Calculated properties

Formula; Symmetry; Case; Method; Remark; Result
scandium copper telluride (Sc6CuTe2); #189; -; LAK; -; N(E) within ~0.4 eV of E_F 0.922 states/eV per atom
vanadium; #229; magnesium on a lattice site, 1 in 32; PBEsol; -; N(E) within ~0.4 eV of E_F 1.502 states/eV per atom
Sc-Ru-Ir compound Sc2RuIr; #225; (110) surface, 9.0 Å film; r2SCAN; -; N(E) within ~0.2 eV of E_F 0.791 states/eV per atom
Nb-W compound NbW2; #227; -; r2SCAN; -; cell parameter a 7.485 Å
Pd2NiSiGe3; Cm; -; HSE06; -; calculated electronic band gap 0.0 eV
Zr3S2Se4; -; neutral zirconium vacancy (next to 4 S and 2 Se) in a sheet, 27-atom cell, from the pure elements; rev-vdW-DF2; doubtful: it includes the strain energy of another functional's geometry; formation energy E_f 6.6 eV
double perovskite Sr2ScSbO6(010); #14; 8.5 Å film; HSE06; -; calculated lowest direct bandgap 3.869 eV
Sc3Cu3SiGe2; #189; -; PBEsol; -; "N(E) within ~0.2 eV of E_F 0.187 states/eV per atom; polycrystalline shear modulus in the Voigt-Reuss-Hill approximation 80.67 GPa; Young's modulus (Voigt–Reuss–Hill average) 197.8 GPa; single-crystal elastic constant C11 210.3 GPa; single-crystal elastic constant C12 64.50 GPa; single-crystal elastic constant C13 79.28 GPa"